{"formula": "monoclinic ZnCd4STeSe3", "sg": "C2, no. 5", "case": "+1.6% uniaxial deformation along [010]", "xc": "DFT-PBEsol", "volume [Å³/atom]": 27.2}